| crystal | system | theory | remark | result |
|---|---|---|---|---|
| pristine Cu(100) | ordered monolayer of the thiol C12H23F3S (R-SH → RS* + ½ H2, R = 12,12,12-trifluorododecyl) | r²SCAN+rVV10 on rev-vdW-DF2 geometries | this kind of calculation missed its lab check; without the metal adatoms that real thiolates bind | SAM packing density with the lowest energy per adsorbate (3.16 vs 3.94 vs 4.51) 3.94 molecules/nm² |
| pristine Ru(0001) | ordered monolayer of the thiol C12H10S (R-SH → RS* + ½ H2, R = biphenyl-4-yl) | r²SCAN+rVV10 on rev-vdW-DF2 geometries | this kind of calculation missed its lab check | SAM packing density with the lowest energy per adsorbate (3.17 vs 3.97 vs 4.54) 3.97 molecules/nm² |
| pristine α-Al2O3(0001) | ordered monolayer of the phosphonic acid C12H11O3P (R-PO(OH)2 → RPO3H* + H*, R = biphenyl-4-yl, H* on a surface anion) | optB88-vdW on rev-vdW-DF2 geometries | this kind of calculation missed its lab check; at one density or more, protons moved, so the layer isn't quite the equation's product; at one density or more, includes a rearrangement of the surface | SAM packing density with the lowest energy per adsorbate (2.56 vs 3.41 vs 5.11) 2.56 molecules/nm² |
| bare (-111)-oriented monoclinic HfO2 surface | ordered monolayer of the carboxylic acid C13H10O2 (R-COOH → RCOO* + H*, R = biphenyl-4-yl, H* on a surface anion) | rev-vdW-DF2 | this kind of calculation missed its lab check | grafting density that minimizes the energy per molecule (candidates 2.29 and 4.58) 2.29 molecules/nm² |
| pristine Mo(110) | ordered monolayer of the phosphonic acid C12H27O3P (R-PO(OH)2 → RPO3* + H2, R = dodecyl) | BEEF-vdW on rev-vdW-DF2 geometries | this kind of calculation missed its lab check | SAM packing density with the lowest energy per adsorbate (3.58 vs 4.09 vs 4.77) 3.58 molecules/nm² |